According to HSE06, the vacancy-F pair (V_O–F_O) in monoclinic HfO2 (P21/c) (3-fold Hf-coordinated O site (mean distance 2.08 Å) and 3-fold Hf-coordinated O site (mean distance 2.08 Å), total magnetic moment 0 μB for q = +3 and 1 μB for q = +2) (remark: the pair isn't bound at some charges; such values missed their lab check) has a ΔE_rel at q = +3, initial geometry q = +2 of 1.31 eV, a Huang-Rhys parameter for charge state +3, from the relaxed geometry of charge state +2 of 44, an effective phonon energy ħΩ in charge state +3, along the +3/+2 configuration coordinate of 25 meV, a ΔE_rel at q = +2, initial geometry q = +3 of 1.30 eV, a Huang-Rhys parameter for charge state +2, from the relaxed geometry of charge state +3 of 43 and an effective phonon energy ħΩ in charge state +2, along the +3/+2 configuration coordinate of 26 meV.

According to r2SCAN, the H-Pt pair (H_i–Pt_Si) in Si (spin magnetic moments of 0 and 1 μB in charge states +1 and 0, respectively) (remark: such values missed their lab check) has a ΔE_rel at q = +1, initial geometry q = 0 of 0.08 eV, a Huang-Rhys parameter for charge state +1, from the relaxed geometry of charge state 0 of 6.5, an effective phonon energy ħΩ in charge state +1, along the +1/0 configuration coordinate of 13 meV, a ΔE_rel at q = 0, initial geometry q = +1 of 0.12 eV, a Huang-Rhys parameter for charge state 0, from the relaxed geometry of charge state +1 of 9.2 and an effective phonon energy ħΩ in charge state 0, along the +1/0 configuration coordinate of 13 meV.

According to r2SCAN, a N-on-Si antisite (N_Si) in beta-Si3N4 (M_tot = 1 μ_B at q = 0, M_tot = 0 μ_B at q = -1, metastable state at q = -1) (remark: such values missed their lab check) has a ΔE_rel at q = 0, initial geometry q = -1 of 0.71 eV, a Huang-Rhys parameter for charge state 0, from the relaxed geometry of charge state -1 of 12, an effective phonon energy ħΩ in charge state 0, along the 0/-1 configuration coordinate of 49 meV, a ΔE_rel at q = -1, initial geometry q = 0 of 0.67 eV, a Huang-Rhys parameter for charge state -1, from the relaxed geometry of charge state 0 of 12 and an effective phonon energy ħΩ in charge state -1, along the 0/-1 configuration coordinate of 44 meV.